Simulation summary

compound, case, method, remark, reaction energy of the conversion [eV]
bare (110) surface of rutile TiO2, "reaction Ti* + SiBr4(g) → [1 Si in Ti's place]* + TiBr4(g) at a top Ti atom (originally bonded to 5 O), 1.15 nm² cell", RPBE//r2SCAN+rVV10, not checked against measurements; sensitive to the slab's thickness, -0.57